Calculated properties

compound  symmetry  system  method  result
Zr2Nb3Co4CuSn5  I-4m2  -  DFT (r2SCAN)  bulk modulus K 149 GPa
WOCl2  Immm  -  r2SCAN+U+rVV10  atomic volume 19.9 Å³ per atom
Ta2V4O9  R-3  -  r2SCAN+U  mass density 7.17 g/cc
AcFeO3  Imma  element: O  harmonic phonons in HSE06 (as a correction to r2SCAN's, with PBEsol+U's Born charges)  lowest zone-center optical phonon frequency (HSE06, imaginary shown as negative) 50 cm-1; highest Γ-point phonon frequency without LO-TO splitting (HSE06) 702 cm-1; HSE06-calculated lowest vibrational frequency among modes that double the unit cell (negative for an unstable mode) 14 cm-1; HSE06 most negative phonon frequency (0 if no imaginary modes) 0 cm-1; upper limit of the phonon spectrum calculated with HSE06 702 cm-1; average phonon frequency (HSE06) 294 cm-1